Zr2NiAl3 (space group R-3m) was studied in r2SCAN meta-GGA, where its E_f equals -0.63 eV atom⁻¹.